DFT results

According to DFT-r2SCAN, Be at the In position paired with Sn at the In position in zinc-blende indium phosphide (charge 0, atom: Be with 4 P at 2.23 to 2.30 Å, part of the defect) has a ground-state q_Bader(Be) of 1.57 e.